{"formula": "rhombohedral F6 Mg1 Te1", "sg": "R-3", "xc": "r²SCAN", "mass per unit volume [g/cc]": 3.86, "signed distance to the hull of all other phases (positive above) [meV per atom]": 101, "cohesive energy (E_coh) [eV atom⁻¹]": 3.89}
{"formula": "trigonal Au2 C2 Nb1 Ti3", "sg": "P3m1", "xc": "r²SCAN", "shear modulus of elasticity [GPa]": 68, "Young's modulus of elasticity [GPa]": 180}